Computed values

We ran r2SCAN+rVV10 on acetone adsorbed on amorphous SiO2 with 4.1 Si-CH3 per nm² (undissociated, 0.69 molecules/nm²) (remark: one small patch, and a learned potential made the glass; at best metastable, as a reacted form is lower in r2SCAN+rVV10) and found that its min. nonbonded d(H···O), H in adsorbate, O in surface is 2.36 Å.